formula  symmetry  theory  shear modulus G [GPa]  elastic modulus [GPa]
ScTaFe4  P-6m2  r2SCAN  91  227